Calculated properties

| Crystal | Case | Method | Remark | Result |
|---|---|---|---|---|
| gaseous SiMe3(tBu) | name: (tert-butyl)trimethylsilane | binary-encounter-Bethe (BEB) theory on G0W0 levels//ωB97X-D3(BJ) | not checked against measurements | total electron-impact ionization cross section at 10 eV 0.0529 Å²; total electron-impact ionization cross section at 12 eV 0.683 Å²; total electron-impact ionization cross section at 15 eV 3.11 Å²; total electron-impact ionization cross section at 20 eV 9.21 Å²; total electron-impact ionization cross section at 30 eV 17.7 Å²; total electron-impact ionization cross section at 50 eV 24.2 Å² |
| gaseous Ge(hmds)(OH) | name: (bis(trimethylsilyl)amido)(hydroxo)germanium | binary-encounter-Bethe (BEB) theory on G0W0 levels//ωB97X-D3(BJ) | not checked against measurements | total electron-impact ionization cross section at 10 eV 0.266 Å²; total electron-impact ionization cross section at 12 eV 1.47 Å²; total electron-impact ionization cross section at 15 eV 5.21 Å²; total electron-impact ionization cross section at 20 eV 13.4 Å²; total electron-impact ionization cross section at 30 eV 24.5 Å²; total electron-impact ionization cross section at 50 eV 32.9 Å² |
| gaseous [CuBr]2 | name: copper monobromide dimer | binary-encounter-Bethe (BEB) theory on G0W0 levels//ωB97X-D3(BJ) | not checked against measurements | total electron-impact ionization cross section at 10 eV 0.115 Å²; total electron-impact ionization cross section at 12 eV 0.846 Å²; total electron-impact ionization cross section at 15 eV 2.58 Å²; total electron-impact ionization cross section at 20 eV 5.13 Å²; total electron-impact ionization cross section at 30 eV 8.74 Å²; total electron-impact ionization cross section at 50 eV 12.3 Å² |
| gaseous SBr2 | name: sulfur dibromide | binary-encounter-Bethe (BEB) theory on G0W0 levels//ωB97X-D3(BJ) | not checked against measurements | total electron-impact ionization cross section at 10 eV 0.136 Å²; total electron-impact ionization cross section at 12 eV 0.788 Å²; total electron-impact ionization cross section at 15 eV 2.71 Å²; total electron-impact ionization cross section at 20 eV 5.87 Å²; total electron-impact ionization cross section at 30 eV 9.64 Å²; total electron-impact ionization cross section at 50 eV 12.1 Å² |
| gaseous BCl(PH3) | name: chloro(phosphine)boron | binary-encounter-Bethe (BEB) theory on G0W0 levels//ωB97X-D3(BJ) | not checked against measurements; a ground state's spin is unsure | total electron-impact ionization cross section at 10 eV 0.121 Å²; total electron-impact ionization cross section at 12 eV 0.682 Å²; total electron-impact ionization cross section at 15 eV 2.03 Å²; total electron-impact ionization cross section at 20 eV 4.72 Å²; total electron-impact ionization cross section at 30 eV 8.18 Å²; total electron-impact ionization cross section at 50 eV 10.5 Å² |
| gaseous ScOF | name: fluorooxoscandium | binary-encounter-Bethe (BEB) theory on Hartree-Fock orbitals with an ωB97M-V threshold | not checked against measurements | total electron-impact ionization cross section at 10 eV 0.00152 Å²; total electron-impact ionization cross section at 12 eV 0.310 Å²; total electron-impact ionization cross section at 15 eV 1.01 Å² |
| gaseous CoMe(CO)4 | name: tetracarbonyl(methyl)cobalt | binary-encounter-Bethe (BEB) theory on Hartree-Fock orbitals with an ωB97M-V threshold | not checked against measurements; its ionization threshold is unsure | total electron-impact ionization cross section at 10 eV 0.243 Å² |
| gaseous AlF2 | name: aluminium difluoride | binary-encounter-Bethe (BEB) theory on G0W0 levels//ωB97X-D3(BJ) | not checked against measurements | total electron-impact ionization cross section at 10 eV 0.0190 Å²; total electron-impact ionization cross section at 12 eV 0.196 Å²; total electron-impact ionization cross section at 15 eV 0.433 Å²; total electron-impact ionization cross section at 20 eV 1.35 Å²; total electron-impact ionization cross section at 30 eV 2.87 Å²; total electron-impact ionization cross section at 50 eV 4.30 Å² |
| gaseous Zr(NHMe)(OMe)3 | name: trimethoxo(methylamido)zirconium | binary-encounter-Bethe (BEB) theory on G0W0 levels//ωB97X-D3(BJ) | not checked against measurements | total electron-impact ionization cross section at 10 eV 0.260 Å²; total electron-impact ionization cross section at 12 eV 1.44 Å²; total electron-impact ionization cross section at 15 eV 3.75 Å²; total electron-impact ionization cross section at 20 eV 9.27 Å²; total electron-impact ionization cross section at 30 eV 17.1 Å²; total electron-impact ionization cross section at 50 eV 23.9 Å² |
| gaseous Ni(EtCp)F | name: (ethylcyclopentadienyl)fluoronickel | binary-encounter-Bethe (BEB) theory on G0W0 levels//ωB97X-D3(BJ) | not checked against measurements | total electron-impact ionization cross section at 10 eV 0.190 Å²; total electron-impact ionization cross section at 12 eV 0.730 Å²; total electron-impact ionization cross section at 15 eV 2.42 Å²; total electron-impact ionization cross section at 20 eV 6.35 Å²; total electron-impact ionization cross section at 30 eV 12.6 Å²; total electron-impact ionization cross section at 50 eV 18.6 Å² |